Calculated properties

When a C atom (bonded to 3 H and Ga, and to Al of the surface; C-Ga 2.00 Å, C-surface Al 2.13 Å) of intact adsorbed GaMe3 on partially F-terminated AlN(0001) (three F to every four top Al atoms) (adsorbed at an areal density of 1.00/nm²) is calculated with r²SCAN+rVV10 (remark: the slab has an unscreened polarization field; at best metastable, as a reacted form is lower; a bond of the surface opens), the shortest bond length C-H is 1.10 Å, the longest bond length C-H is 1.11 Å and the height above the adsorbate-free surface's top heavy atom is 0.4 Å.

We ran r²SCAN+rVV10 on a C atom (bonded to 3 H and N; one of 6 alike) of intact adsorbed ZrCp(NMe2)3 on amorphous Al₂O₃ with 7.2 OH groups/nm² (adsorbed at an areal density of 0.45/nm²) (remark: one small patch, and a learned potential made the glass; the surface is metastable, as it has a lower form; at best metastable, as a reacted form is lower; a bond of the surface opens) and found that its shortest bond length C-H is 1.09 Å, its longest bond length C-H is 1.10 Å, its bond length C-N is 1.46 Å and its height above the adsorbate-free surface's top heavy atom is 2.4 Å.

When a C atom (in C6H15O3Si; bonded to 2 H, O and C; C-O 1.49 Å, C-C 1.50 Å) of reacted Si(OEt)4 (split into C6H15O3Si (on Hf and O) and C2H5O (on Hf)) on bare m-HfO₂(001) surface (adsorbed at an areal density of 0.95/nm²) is calculated with r²SCAN+rVV10 (remark: the surface is metastable, as it has a lower form; other products may be lower), the shortest bond length C-H is 1.09 Å, the longest bond length C-H is 1.10 Å and the height above the adsorbate-free surface's top heavy atom is 1.6 Å.

When a C atom (bonded to 3 H and N; one of 6 alike) of intact adsorbed Al(NMe2)3 on Ru(0001), with a full layer of H in fcc hollows (coverage 0.99 per nm²) is calculated with r²SCAN+rVV10 (remark: a bond of the surface opens), the shortest bond length C-H is 1.09 Å, the longest bond length C-H is 1.10 Å, the bond length C-N is 1.47 Å and the height above the adsorbate-free surface's top heavy atom is 3.2 Å.